DFT results

According to r2SCAN+rVV10 shifted to the HSE06 gap, Br2Eu2S (space group R-3m, no. 166) has a refractive index perpendicular to the c axis at 589 nm of 2.56 and a c-axis refractive index at 589 nm of 2.48. At the r2SCAN+rVV10 shifted to the HSE06 gap level, AcS4Sr2Tl (space group P2/m, no. 10) shows an index of refraction for b-polarized light (589 nm) of 2.43, a n (λ = 589 nm, E at 54° to c) of 2.44 and a n (λ = 589 nm, E at 36° to a) of 2.46. According to r2SCAN shifted to the HSE06 gap, PdS4U2 (space group Fdd2, no. 43) has a refractive index for 589 nm light polarised parallel to the a-axis of 3.08, an index of refraction for b-polarized light (589 nm) of 3.50 and a c-axis refractive index at 589 nm of 3.57. According to r2SCAN shifted to the HSE06 gap, CK2N4O5 (space group P21/c, no. 14) has an index of refraction for b-polarized light (589 nm) of 1.55, a n (λ = 589 nm, E at 3° to a) of 1.72 and a principal refractive index at 589 nm (axis nearly normal to the ab plane) of 1.92. According to r2SCAN shifted to the HSE06 gap, Cu4P10Sn (space group R3m, no. 160) has a refractive index perpendicular to the c axis at 589 nm of 4.55 and a c-axis refractive index at 589 nm of 4.30. At the r2SCAN shifted to the HSE06 gap level, Al2GeSe (space group I-42d, no. 122) shows a refractive index perpendicular to the c axis at 589 nm of 3.42 and a c-axis refractive index at 589 nm of 3.52. According to r2SCAN shifted to the HSE06 gap, ErO2ScTe (space group P21/m, no. 11) has an index of refraction for 589 nm light polarized perpendicular to the bc-plane of 2.51, an index of refraction for b-polarized light (589 nm) of 2.55 and a c-axis refractive index at 589 nm of 2.72. At the r2SCAN shifted to the HSE06 gap level, PbYF5 (space group C2/c) shows a n (λ = 589 nm, E at 39° to a) of 1.71, an index of refraction for b-polarized light (589 nm) of 1.72 and a n (λ = 589 nm, E at 42° to c) of 1.72. At the r2SCAN+rVV10 shifted to the HSE06 gap level, C3H10Br3HgN (space group P21/c, no. 14) shows a n (λ = 589 nm, E at 42° to c) of 1.75, a n (λ = 589 nm, E at 40° to a) of 1.88 and an index of refraction for b-polarized light (589 nm) of 1.90. At the r2SCAN shifted to the HSE06 gap level, NaOPaSe2 (space group Cmcm, no. 63) shows a refractive index for 589 nm light polarised parallel to the a-axis of 3.26, an index of refraction for b-polarized light (589 nm) of 2.65 and a c-axis refractive index at 589 nm of 4.01. According to r2SCAN shifted to the HSE06 gap, Ba3Ta6Si4O26 (space group P-62m) has a refractive index perpendicular to the c axis at 589 nm of 1.91 and a c-axis refractive index at 589 nm of 2.01. At the r2SCAN shifted to the HSE06 gap level, Ga6La4O15 (space group Ima2, no. 46) shows a refractive index for 589 nm light polarised parallel to the a-axis of 1.91, an index of refraction for b-polarized light (589 nm) of 1.93 and a c-axis refractive index at 589 nm of 1.95.